## BaMg2Ag4 (I4/mmm), neutral Mg-on-Ag antisite, 28-atom cell, from the pure elements
MACE-MPA-0 (machine-learned potential) results
energy of formation: 0.2 eV

## Ca3YPt4 (I4/mmm), neutral Y-on-Ca antisite (8-fold site), 32-atom cell, from the pure elements
DFT (r2SCAN) results
remark: doubtful
energy of formation: -1.1 eV

## Sc4In3AlN8 (Pm), neutral Al-on-In antisite (site 1 of 3), 32-atom cell, from the pure elements
DFT (r2SCAN) results
energy of formation: -2.3 eV

## In2Ga2S3Se3 (R3, No. 146), point defect S(Se)^{0}, 40-atom supercell, referenced to the pure elements
DFT (r2SCAN) results
energy of formation: -0.3 eV

## Cd3STe2 (Imm2, No. 44), point defect Li(i)^{0}, 30-atom supercell, referenced to the pure elements
hybrid DFT (HSE06) results
remark: doubtful: it includes the strain energy of another functional's geometry
energy of formation: 0.1 eV

## Cd4Hg2Se5Te (Cm, No. 8), point defect V(Se)^{0} (site 3 of 5), 36-atom supercell, referenced to the pure elements
DFT (r2SCAN) results
energy of formation: 2.1 eV

## TiCu2Al (P4mm, No. 99), point defect V(Cu)^{0} (next to 1 Al, 4 Cu and 4 Ti), 48-atom supercell, referenced to the pure elements
DFT (PBEsol) results
remark: doubtful
energy of formation: 1.3 eV

## Ti5Co (P63/mmc, No. 194), point defect V(Ti)^{0} (12-fold site), supercell of 36 atoms, under titanium-rich conditions
DFT (r2SCAN) results
energy of formation: 1.5 eV

## In6PAs2Sb3 (Cm, No. 8), point defect V(In)^{0} (site 4 of 6), 24-atom supercell, referenced to the pure elements
BEEF-vdW results
remark: doubtful: it includes the strain energy of another functional's geometry
energy of formation: 2.3 eV

## Hf3ZrN2 (P-3m1), neutral Zr interstitial, 36-atom cell, from the pure elements
DFT (LDA) results
remark: doubtful: it includes the strain energy of another functional's geometry
energy of formation: 4.7 eV

## Cs2AuAs (Cmcm, No. 63), point defect V(Cs)^{0}, 32-atom supercell, referenced to the pure elements
r2SCAN+D3(BJ)-ATM results
remark: doubtful: it includes the strain energy of another functional's geometry
energy of formation: 1.4 eV

## Hf6O (R-3, No. 148), point defect H(i)^{0}, supercell of 28 atoms, under oxygen-rich conditions
DFT (PBEsol) results
energy of formation: -0.4 eV

## Sc4As3S (Cmmm), neutral As interstitial, 32-atom cell, from the pure elements
PET-OMat-S (machine-learned potential) results
energy of formation: 3.6 eV

## Rh2Pt (I4/mmm, No. 139), point defect Pt(Rh)^{0}, supercell of 27 atoms, under platinum-rich conditions
hybrid DFT (HSE06) results
remark: doubtful: it includes the strain energy of another functional's geometry
energy of formation: 0.0 eV

## HfFePd6 (P63/mmc), neutral Pd vacancy (site 1 of 2), 32-atom cell, from the pure elements
PET-OMat-S (machine-learned potential) results
energy of formation: 1.7 eV

## W2MoN3 (P-6m2), neutral N interstitial, 24-atom cell, from the pure elements
vdW-DF results
remark: doubtful: it includes the strain energy of another functional's geometry
energy of formation: 4.1 eV